Ti$_4$Cr$_3$SrO$_{12}$ (Im-3, no. 204) by r²SCAN+U → magnetic moment 0.00 μB per atom
delafossite-type TaCuN$_2$ by r²SCAN shifted to the HSE06 gap → computed onset above band gap 0.22 eV, onset of direct absorption at 10 per μm 1.90 eV, direct absorption at 589 nm 16 per μm, efficiency of an ideal solar cell 0.5 μm thick by direct absorption 23.7 %
Ruddlesden–Popper Ti$_3$Gd$_2$Na$_2$O$_{10}$ by r2SCAN meta-GGA → log moment slope with log volume 0.01, hydrostatic bulk modulus 135 GPa
C$_{14}$H$_{18}$O$_7$ (P2$_1$, no. 4) by r²SCAN+rVV10 shifted to the HSE06 gap → refractive index at long wavelengths 1.63, electronic permittivity 2.67, refractive index at 589 nm 1.66, birefringence at long wavelengths 0.114, birefringence at 589 nm 0.125, Abbe number 39
Sn$_4$Te$_3$Se (Cmmm, no. 65) by r²SCAN+rVV10 → states at the Fermi level 0.011 per eV per atom
EuMnOTe2 (C2/m) by r2SCAN meta-GGA → electrons per atom (filled shells, Eu 5d) 1.4, band centre from the Fermi level (filled shells, Eu 5d) -4.15 eV, electrons per atom (filled shells, Eu 4f) 6.7, band centre from the Fermi level (filled shells, Eu 4f) -0.43 eV, electrons per atom (filled shells, Mn 3d) 5.4, band centre from the Fermi level (filled shells, Mn 3d) -3.53 eV
NiCaO$_3$ (P6$_3$mc, no. 186) by r²SCAN+U → energy above hull 66 meV/atom, density 4.34 g/cm³
LaIrAl (Pbcm) by r2SCAN meta-GGA → mean Bader charge (La) 1.38 e, mean Bader charge (Ir) -2.89 e, mean Bader charge (Al) 1.50 e
In$_2$Zr$_5$Si$_2$ (Cmce, no. 64) by r2SCAN meta-GGA → volume 20.9 Å³ per atom
AlPdCaSi$_2$ (I-4m2, no. 119) by r2SCAN meta-GGA → plasma frequency 4.59 eV, rms Fermi velocity 8.17 ×10⁵ m/s, resistivity times mean free path 19.7 ×10⁻¹⁶ Ω m², lowest plasma frequency 4.01 eV, highest plasma frequency 4.86 eV, resistivity times mean free path along best axis 18.3 ×10⁻¹⁶ Ω m²
BiNi$_2$La$_5$ (I4/mcm, no. 140) by r2SCAN meta-GGA → log moment slope with log volume -0.06, hydrostatic bulk modulus 47.9 GPa
BaLaRh2N2 (P-4m2) by r2SCAN meta-GGA → unscreened plasma energy of free electrons 4.53 eV, least unscreened plasma energy over polarisations 1.28 eV, lowest plasmon 11.46 eV, sunlight absorbed by an opaque piece 49 %, daylight through a 10 nm film 37 %, width of hyperbolic range 0.90 eV